First-principles data

With HSE06, we obtain for interstitial Ru in CaF2 [Fm-3m] a distance from the Ru atom to its nearest neighbour, F (charge -2) of 2.14 Å and a distance from the Ru atom to its nearest neighbour, Ca (charge -3) of 2.31 Å. With DD-RSH-CAM, we obtain for Ru at an interstitial site (Ru_{i}) in rhombohedral aluminum fluoride (remark: the guest may have taken a host atom's site) a distance from the Ru atom to its nearest neighbour, F (charge +5) of 1.77 Å, a distance from the Ru atom to its nearest neighbour, F (charge +4) of 1.82 Å and a distance from the Ru atom to its nearest neighbour, F (charge +3) of 1.90 Å. With DD-RSH-CAM, we obtain for Ru on the Mg site (RuMg) in rutile magnesium fluoride (remark: this charge state isn't settled) a distance from the Ru atom to its nearest neighbour, F (charge +4) of 1.82 Å, a displacement of the Ru atom from the lattice site (charge +4) of 0.01 Å, a distance from the Ru atom to its nearest neighbour, F (charge +2) of 1.86 Å, a displacement of the Ru atom from the lattice site (charge +2) of 0.01 Å, a distance from the Ru atom to its nearest neighbour, F (charge +1) of 1.96 Å and a displacement of the Ru atom from the lattice site (charge +1) of 0.00 Å.